DFT results

N$_4$H$_{15}$CuAl$_4$F$_{16}$ (P1, triclinic) by r2SCAN meta-GGA -> enthalpy of formation -2.09 eV per atom
AlInTe$_2$(112) surface (C2/c, monoclinic) by r2SCAN+rVV10 (remark: perhaps lowered by a distortion) -> E$_{surf}$ 0.30 J m⁻²
ZnBeGeSiN4 (Pmc21) by HSE06 with spin-orbit coupling where it matters -> m$_e$* 0.35 mₑ
W$_7$Te$_{12}$S$_{14}$ (P3, trigonal) by r2SCAN meta-GGA -> enthalpy of formation -0.54 eV per atom
Zr$_2$N$_2$Te (C2/c, monoclinic) by r2SCAN meta-GGA -> crystallographic density D$_x$ 5.87 g/cc, signed distance to the hull of all other phases (positive above) -61 meV atom⁻¹, cohesive energy of the solid 6.29 eV per atom
Rb2Ta2WTeO12 (C2/m) by HSE06 hybrid DFT -> calculated E$_{gap}$ 4.64 eV
Nb$_2$BaO$_3$ (I4/mmm, tetragonal) by r2SCAN meta-GGA -> shear modulus μ 60 GPa, Young's modulus 159 GPa
Hg$_2$AgBS$_4$(100) surface (Pmn2$_1$, orthorhombic) by band alignment in G0W0 (on r2SCAN's bands) (remark: edges about 0.4 eV higher on a face of like energy) -> G₀W₀ ionisation potential (IP) 6.72 eV, E$_{vac}$ − E$_{CBM}$ (G0W0, most stable face) 5.01 eV